At the DFT-r2SCAN level, As substituting for Ge (5-fold site) in ZrNi2Ge3 (I4/mmm) (1 in 12) shows an electronic density of states near the Fermi level (within about 0.4 eV) of 0.369 states/eV per atom.
At the PBEsol+SOC level, Fe4Co7Pt3 (P4mm) shows an electronic density of states near the Fermi level (within about 0.4 eV) of 0.959 states/eV per atom, a largest local magnetic moment (spin contribution) of 2.726 μB and a maximum magnitude of the site-projected orbital moment of 0.091 μB.